First-principles data

Q: What does hybrid DFT (HSE06) give for the (10-10) surface of Bi2AsTe (R-3m) (7.8 Å film) (remark: doubtful: it includes the strain energy of another functional's geometry)?
A: The surface energy is 0.28 J/m².

Q: What does CHGNet 0.3.0 (machine-learned potential) give for the (11-20) surface of VTlF2 (R-3m) (9.8 Å film)?
A: The surface energy is 0.47 J/m².

Q: What does DFT (r2SCAN) give for a (100) slab of tetragonal SrNiGa3 (I4mm) (10.7 Å film)?
A: The surface energy is 1.00 J/m².

Q: What does DFT (PBEsol) give for the (11-20) surface of AuInSb (P3m1) (8.1 Å film)?
A: The surface energy is 0.69 J/m².

Q: What does DFT (PBEsol) give for the (10-10) surface of RuCo3 (P-3m1) (4.4 Å film)?
A: The surface energy is 2.67 J/m².

Task: estimate the hybrid DFT (HSE06) result for a (110) slab of tetragonal Sn4BiTe5 (I4/m) (14.1 Å film) (remark: doubtful: it includes the strain energy of another functional's geometry).
Answer: surface energy 0.21 J/m²

Q: What does hybrid DFT (HSE06) give for a (100) slab of tetragonal Mn2Ga3 (P4/m) (9.0 Å film) (remark: doubtful: it includes the strain energy of another functional's geometry)?
A: The surface energy is 0.82 J/m².

Q: What does vdW-DF3-opt1 give for the (100) surface of Zr4NbN4 (I4/m) (14.1 Å film) (remark: doubtful: it includes the strain energy of another functional's geometry)?
A: The surface energy is 2.38 J/m².

Q: What does PET-OMat-S (machine-learned potential) give for the (001) surface of Hf2TiN2 (C2/m) (5.6 Å film)?
A: The surface energy is 2.05 J/m².

Task: estimate the DFT (PBEsol) result for a (11-20) slab of rhombohedral Ba2RhNi (R3m) (6.4 Å film).
Answer: surface energy 0.72 J/m²

Task: estimate the DFT (r2SCAN) result for a (001) slab of tetragonal FePt2 (I41/amd) (11.5 Å film).
Answer: surface energy 2.38 J/m²

Q: What does MACE-MPA-0 (machine-learned potential) give for a (11-20) slab of hexagonal MoRuGe (P-6m2) (6.3 Å film)?
A: The surface energy is 2.14 J/m².